Calculated properties

Compound & Space group & System & Functional & Density of states within about 0.4 eV of the Fermi energy [states/eV per atom] \\
\hline
Ag$_{5}$Cu$_{2}$ & C2/m & neutral point defect $\mathrm{Ag_{i}}$, 35 atoms/cell & r2SCAN+SOC & 0.272 \\
Ti$_{3}$Ru$_{4}$Al & Fmmm & - & DFT (PBEsol) & 0.443 \\
Nb$_{2}$W$_{2}$S$_{7}$Te & Cm & - & HSE12s & 0.382 \\
VRh & P4/mmm & point defect $\mathrm{Nb_{Rh}}$, 1 in every 16 substituted & r2SCAN+rVV10+SOC & 0.939 \\